First-principles data

glassy HfO0.94N0.71 | r²SCAN+rVV10 (remark: a learned potential made the glass) | Cahill–Pohl κ_min at 300 K 0.89 W/mK | glass-limit thermal conductivity from Cahill's formula for T ≫ ΘD 0.98 W/mK | longitudinal wave velocity 4.70 km/s | shear-wave velocity VS 2.47 km/s